Simulation summary

PBEsol predicts that cubic Ir (space group #225) (under uniaxial compression along [100], all other stress components relaxed) (remark: past the first instability in r2SCAN) has a σ<sub>true</sub> (compression positive) at compressive strain ε = 10% of 49.4 GPa, a σ<sub>true</sub> (compression positive) at compressive strain ε = 12% of 55.6 GPa, a σ<sub>true</sub> (compression positive) at compressive strain ε = 14% of 57.7 GPa, a σ<sub>true</sub> (compression positive) at compressive strain ε = 15% of 56.6 GPa and a σ<sub>true</sub> (compression positive) at compressive strain ε = 16% of 52.3 GPa.

RPBE gives cubic TiN (space group #225) (under uniaxial compression along [110], all other stress components relaxed) a σ<sub>true</sub> (compression positive) at compressive strain ε = 0.8% of 3.48 GPa, a σ<sub>true</sub> (compression positive) at compressive strain ε = 2% of 8.95 GPa, a σ<sub>true</sub> (compression positive) at compressive strain ε = 4% of 18.5 GPa, a σ<sub>true</sub> (compression positive) at compressive strain ε = 6% of 28.6 GPa, a σ<sub>true</sub> (compression positive) at compressive strain ε = 8% of 40.0 GPa and a σ<sub>true</sub> (compression positive) at compressive strain ε = 10% of 53.1 GPa.

RPBE predicts that SiC (space group P63mc) (4H polytype, in compression along [2-1-10], other stresses relaxed) (remark: past the first instability in r2SCAN) has a σ<sub>true</sub> (compression positive) at compressive strain ε = 18% of 124.5 GPa, a σ<sub>true</sub> (compression positive) at compressive strain ε = 18.6% of 125.8 GPa, a σ<sub>true</sub> (compression positive) at compressive strain ε = 19% of 126.4 GPa, a σ<sub>true</sub> (compression positive) at compressive strain ε = 19.3% of 126.4 GPa, a σ<sub>true</sub> (compression positive) at compressive strain ε = 20% of 127.8 GPa and a σ<sub>true</sub> (compression positive) at compressive strain ε = 20.5% of 125.2 GPa.

RPBE predicts that RuAl (space group Pm-3m) (in compression along [111], other stresses relaxed) has a σ<sub>true</sub> (compression positive) at compressive strain ε = 0.8% of 2.47 GPa, a σ<sub>true</sub> (compression positive) at compressive strain ε = 2% of 6.57 GPa, a σ<sub>true</sub> (compression positive) at compressive strain ε = 4% of 14.6 GPa, a σ<sub>true</sub> (compression positive) at compressive strain ε = 6% of 24.2 GPa, a σ<sub>true</sub> (compression positive) at compressive strain ε = 8% of 35.7 GPa and a σ<sub>true</sub> (compression positive) at compressive strain ε = 10% of 49.1 GPa.

RPBE gives cubic Mo (space group #229) (under uniaxial compression along [111], all other stress components relaxed) a σ<sub>true</sub> (compression positive) at compressive strain ε = 0.8% of 2.10 GPa, a σ<sub>true</sub> (compression positive) at compressive strain ε = 2% of 5.64 GPa, a σ<sub>true</sub> (compression positive) at compressive strain ε = 4% of 12.4 GPa, a σ<sub>true</sub> (compression positive) at compressive strain ε = 6% of 20.4 GPa, a σ<sub>true</sub> (compression positive) at compressive strain ε = 8% of 29.9 GPa and a σ<sub>true</sub> (compression positive) at compressive strain ε = 10% of 41.5 GPa.

PBEsol gives cubic Si (space group #227) (under uniaxial compression along [110], all other stress components relaxed) a σ<sub>true</sub> (compression positive) at compressive strain ε = 12% of 18.3 GPa, a σ<sub>true</sub> (compression positive) at compressive strain ε = 13% of 18.6 GPa, a σ<sub>true</sub> (compression positive) at compressive strain ε = 14% of 18.3 GPa, a σ<sub>true</sub> (compression positive) at compressive strain ε = 14.5% of 17.9 GPa, a σ<sub>true</sub> (compression positive) at compressive strain ε = 15% of 17.4 GPa and a σ<sub>true</sub> (compression positive) at compressive strain ε = 16% of 15.9 GPa.

PBEsol predicts that TaN (space group P-6m2) (WC-type structure, in compression along [10-10], other stresses relaxed) has a σ<sub>true</sub> (compression positive) at compressive strain ε = 0.8% of 4.71 GPa, a σ<sub>true</sub> (compression positive) at compressive strain ε = 2% of 12.3 GPa, a σ<sub>true</sub> (compression positive) at compressive strain ε = 4% of 26.0 GPa, a σ<sub>true</sub> (compression positive) at compressive strain ε = 6% of 40.2 GPa, a σ<sub>true</sub> (compression positive) at compressive strain ε = 8% of 55.3 GPa and a σ<sub>true</sub> (compression positive) at compressive strain ε = 10% of 70.2 GPa.

PBEsol predicts that hexagonal Ru (space group #194) (under uniaxial compression along [2-1-10], all other stress components relaxed) has a σ<sub>true</sub> (compression positive) at compressive strain ε = 0.8% of 4.39 GPa, a σ<sub>true</sub> (compression positive) at compressive strain ε = 2% of 11.7 GPa, a σ<sub>true</sub> (compression positive) at compressive strain ε = 4% of 25.6 GPa, a σ<sub>true</sub> (compression positive) at compressive strain ε = 6% of 41.7 GPa, a σ<sub>true</sub> (compression positive) at compressive strain ε = 8% of 60.0 GPa and a σ<sub>true</sub> (compression positive) at compressive strain ε = 10% of 80.2 GPa.

RPBE predicts that tetragonal WSi<sub>2</sub> (space group #139) (C11b-type, [100] compression, transverse and shear stresses relaxed) has a σ<sub>true</sub> (compression positive) at compressive strain ε = 0.8% of 3.08 GPa, a σ<sub>true</sub> (compression positive) at compressive strain ε = 2% of 7.78 GPa, a σ<sub>true</sub> (compression positive) at compressive strain ε = 4% of 15.9 GPa, a σ<sub>true</sub> (compression positive) at compressive strain ε = 6% of 24.1 GPa, a σ<sub>true</sub> (compression positive) at compressive strain ε = 8% of 32.1 GPa and a σ<sub>true</sub> (compression positive) at compressive strain ε = 10% of 39.5 GPa.

r²SCAN gives cubic C (space group #227) (under uniaxial compression along [100], all other stress components relaxed) a σ<sub>true</sub> (compression positive) at compressive strain ε = 24% of 227.6 GPa, a σ<sub>true</sub> (compression positive) at compressive strain ε = 26% of 231.3 GPa, a σ<sub>true</sub> (compression positive) at compressive strain ε = 28% of 232.2 GPa and a σ<sub>true</sub> (compression positive) at compressive strain ε = 30% of 228.2 GPa.

PBEsol predicts that TiSi2 (space group Fddd) (C54 structure, axes b < a < c, in compression along [010], other stresses relaxed) (remark: past the first instability in r2SCAN) has a σ<sub>true</sub> (compression positive) at compressive strain ε = 14% of 53.8 GPa, a σ<sub>true</sub> (compression positive) at compressive strain ε = 14.6% of 54.4 GPa, a σ<sub>true</sub> (compression positive) at compressive strain ε = 15.3% of 54.3 GPa and a σ<sub>true</sub> (compression positive) at compressive strain ε = 16% of 52.1 GPa.

r²SCAN gives hexagonal Si<sub>3</sub>N<sub>4</sub> (space group #176) (β-Si<sub>3</sub>N<sub>4</sub> structure, uniaxial compression along [2-1-10], all other stress components relaxed) (remark: the structure may change to another form before the highest stress) a σ<sub>true</sub> (compression positive) at compressive strain ε = 14.5% of 37.5 GPa, a σ<sub>true</sub> (compression positive) at compressive strain ε = 14.8% of 37.6 GPa, a σ<sub>true</sub> (compression positive) at compressive strain ε = 15% of 37.8 GPa, a σ<sub>true</sub> (compression positive) at compressive strain ε = 15.2% of 38.6 GPa, a σ<sub>true</sub> (compression positive) at compressive strain ε = 15.5% of 39.1 GPa and a σ<sub>true</sub> (compression positive) at compressive strain ε = 15.8% of 39.9 GPa.